DFT results

formula	system	theory	remark	energy of the saddle point relative to the starting site (without zero-point energy) [eV]
inward diffusion of F at the Si-terminated C49-TiSi2(021) surface	axes a < c < b, the most weakly bound atom of an adsorbed layer of 9.8 F atoms/nm² (8 per cell), with the others left on the surface, from its most stable site up to 2.37 Å deep to that 2.37 to 4.73 Å deep	RPBE on rescaled rev-vdW-DF2 geometries	not checked against measurements; the real surface would probably be partly covered by its own adatoms; a host atom moved far off its site; metastable, as a structure with a displaced host atom lies lower; the saddle leads to a state with a displaced host atom; not the effective barrier, as the route passes a lower minimum that would trap the atom	0.21
F diffusion into the Si-terminated TaSi$_2$(10$\bar{1}$2) surface	most weakly bound atom of a 4.9 atoms/nm² F adlayer (5 per cell), the rest remaining adsorbed, from its most stable subsurface site within 2.15 Å of the surface to its most stable site at a depth of 2.15–4.3 Å	r²SCAN+rVV10 on rescaled rev-vdW-DF2 geometries	not checked against measurements; a host atom moved far off its site; a lower route may have been missed; the saddle leads to a state with a displaced host atom; not the effective barrier, as the route passes a lower minimum that would trap the atom	1.13
inward diffusion of F at the Si-terminated hexagonal MoSi2(10-11) surface	1.4 F atoms/nm², from its most stable site up to 2.15 Å deep to that 2.15 to 4.3 Å deep	RPBE on rescaled rev-vdW-DF2 geometries	not checked against measurements; the saddle leads to a state with a displaced host atom; not the effective barrier, as the route passes a lower minimum that would trap the atom	0.67
near-surface O migration away from the bulk at stepped Rh(211)	1.4 × 10¹⁴ O atoms/cm², migration from the most favorable site 2.15–4.3 Å deep to the most favorable one no deeper than 2.15 Å	r²SCAN+rVV10 on rescaled rev-vdW-DF2 geometries	not checked against measurements; the slab may have a lower magnetic state; not the effective barrier, as the route passes a lower minimum that would trap the atom	1.32
near-surface diffusion of atomic F into the Pd(111) slab	θ_F = 10.1 nm⁻² (6 atoms/cell), least-bound adatom, IS: lowest on-surface minimum, FS: lowest subsurface minimum at depth ≤ 2.15 Å, rest of the adlayer still adsorbed	rev-vdW-DF2	not checked against measurements; metastable, as a structure with a displaced host atom lies lower; the saddle leads to a state with a displaced host atom; not the effective barrier, as the route passes a lower minimum that would trap the atom	0.54
inward diffusion of N at the Mo(110) surface	the most weakly bound atom of an adsorbed layer of 10.7 N atoms/nm² (6 per cell), with the others left on the surface, from its most stable site on the surface to that up to 2.15 Å deep	BEEF-vdW on rescaled rev-vdW-DF2 geometries	not checked against measurements; the saddle leads to a state with another adatom moved; not the effective barrier, as the route passes a lower minimum that would trap the atom	1.50